Simulation summary

r²SCAN+rVV10 predicts that a random alloy of Cd0.75Mn0.25Se in F-43m has a mean absolute spin magnetic moment within Mn atomic spheres of 4.30 μB.